With r²SCAN, we obtain for Ca6Pd3Pt in P21/m a nearest-neighbour Pd–Pd distance of 2.83 Å, a shortest Ca–Pd distance of 2.84 Å and a shortest Pd–Pt distance of 2.84 Å.
With HSE06, we obtain for LiScPdGe in F-43m a calculated minimum vertical gap between the valence and conduction bands of 1.29 eV and a calculated band gap in the presence of spin-orbit coupling of 0.79 eV.
Calculations on SrLa3Ge8 in P-4m2 with r²SCAN yield a nearest-neighbour Ge–Ge distance of 2.46 Å, a shortest La–Ge distance of 3.31 Å and a shortest Sr–Ge distance of 3.38 Å.
With r²SCAN, we obtain for TmNiGa2 in Cmcm a number of electrons in occupied 4p states per Ga atom of 2.3 and a barycentre of the filled part of the Ga 4p band referenced to the Fermi energy of -3.08 eV.
With r²SCAN, we obtain for CaIrPtSi2 in I-4m2 an average atomic basin volume of calcium from Bader analysis of 12.5 Å³, an average atomic basin volume of iridium from Bader analysis of 22.3 Å³, an average atomic basin volume of platinum from Bader analysis of 22.0 Å³ and an average atomic basin volume of silicon from Bader analysis of 13.5 Å³.
Calculations on Bi2PoO4Se in P4/mmm with r²SCAN shifted to the HSE06 gap yield a calculated absorption onset energy minus bandgap of 0.88 eV, a direct absorption onset at α = 10 μm⁻¹ of 2.40 eV, a coefficient of direct absorption for 589 nm light of 0.48 per μm and a limiting efficiency of a 0.5-micrometre-thick solar cell based on the direct absorption spectrum of 10.2 %.
With r²SCAN+rVV10, we obtain for AcHAt2 in R3m a principal EFG component V_zz at the Ac site of 13.0 ×10²¹ V/m², an asymmetry parameter η of the Ac EFG tensor of 0.00, a principal EFG component V_zz at the H site of -0.31 ×10²¹ V/m², an asymmetry parameter η of the H EFG tensor of 0.00, a H NQCC (absolute value) of 0.021 MHz and a highest pure quadrupole resonance frequency of hydrogen of 0.016 MHz.
With HSE06, we obtain for CrNb2O6 in P42/mnm a calculated minimum vertical gap between the valence and conduction bands of 1.03 eV.
Calculations on FePd2O6 in P-31m with r²SCAN+rVV10 yield a volume of 11.1 Å3/atom.
With r²SCAN+U, we obtain for jacobsite (manganese ferrite) a depth of the opposite-spin VBM below the overall VBM of 0.78 eV and an opposite-spin conduction band edge above the CBM of 2.33 eV.
Calculations on Tm2Te5 in Cmcm with r²SCAN+rVV10 yield a 400–700 nm absorption cross section per volume of a sphere in water in the small-particle limit of 20 μm²/μm³ and a 700–1350 nm absorption cross section per volume of a sphere in water in the small-particle limit of 3.1 μm²/μm³.
Calculations on CaZn11Ga in C2/m with r²SCAN yield a reflectance at 450 nm of 76 %, a reflectance at 550 nm of 76 %, a reflectance at 633 nm of 75 % and a reflectance at 650 nm of 75 %.